Calculated properties

SevenNet-l3i5 (machine-learned potential) predicts that In3AlSb4 [Pm] has a volume of 34.8 Å³/atom.

GFN1-xTB (tight binding) gives Ti4CN3 [Pmmm] (-1% biaxial strain in the (010) plane) a total energy per atom referenced to zero strain of 2.368 meV per atom and a mean biaxial stress (tension positive) of -4.332 GPa.

PBEsol gives Hf3ZrO8 [P-42m] (under biaxial strain of -1% in the (001) plane) (remark: without LO-TO splitting) a highest Γ-point phonon frequency of 735 1/cm.

PBE0@PBE gives BaPbHf2O6 [P4/mmm] a computed minimum direct band gap of 5.729 eV.

SevenNet-0 (machine-learned potential) predicts that Cr2SO9 [Cmmm] (remark: without LO-TO splitting) has a highest Γ-point phonon frequency of 807 1/cm.

PBE predicts that KAgBrI [R3m] (at 1.5 GPa) has a unit-cell parameter a of 4.498 Å, a lattice constant c of 21.59 Å, a mass per unit volume of 4.660 g/cm^3, an average nearest-neighbor distance of 3.048 Å, a shortest I–neighbor distance in the first coordination shell of 2.981 Å and a distance from I to its farthest first-shell neighbor of 2.981 Å.

PBEsol predicts that ScLuSi2O7 [C2] has a ⟨d⟩ from the Sc site to its 6 NNs of 2.116 Å.

r²SCAN+rVV10 gives Cd4HgS5 [Imm2] (+3% biaxial strain in the (001) plane) a direction-averaged hole mass m_h (harmonic mean) of 0.283 m0, a total energy per atom referenced to zero strain of 5.367 meV per atom and a mean biaxial stress (tension positive) of 1.109 GPa.

RPBE gives Pb3SiSe [P3m1] (remark: doubtful: it includes the strain energy of another functional's geometry) a formation energy of 0.03 eV atom⁻¹.

PBEsol gives Sr2RuSnO6 [I4/m] (at 2.5 GPa) a volume of 12.4 Å³/atom.

PBEsol predicts that TiWRu2 [P4/mmm] has a DOS within ~0.2 eV of E_F of 0.717 states/eV per atom and a Fermi velocity averaged over the Fermi surface of 4.504 10⁵ m/s.

PBE+U+SOC predicts that CaLaTi2O6 [Fm-3m] (pressure: 1.5 GPa) has a computed band gap of 0.00 eV.

PBEsol predicts that NiAgCu2 [Pmm2] has a DOS within ~0.2 eV of E_F of 0.536 states/eV per atom and a Fermi velocity averaged over the Fermi surface of 4.774 10⁵ m/s.

r2SCAN gives WPt [P4/mmm] (uniaxially strained by -4.5% along [110]) a computed band gap of 0.00 eV.

PBEsol predicts that Ta3VO10 [Pm] (under biaxial strain of -1.5% in the (001) plane) has a direction-averaged hole mass m_h (harmonic mean) of 2.469 m0, a total energy per atom referenced to zero strain of 7.987 meV per atom and a mean biaxial stress (tension positive) of -6.086 GPa.

r2SCAN gives CoCu3 [P6_3/mmc] a volume of 11.5 Å³/atom.